Calculated properties

Calculations on orthorhombic TiTaAl4 (Amm2) (+2% equibiaxial strain in (010), other strain components zero) with PET-OMAD-S (machine-learned potential) yield a strain energy per atom of 10.83 meV/atom and an avg. in-plane stress (+ = tension) of 5.141 GPa.